First-principles data

## As3 Ba1 (No. 12)
HSE results
average distance between As and its 2 nearest neighbours: 2.426 angstrom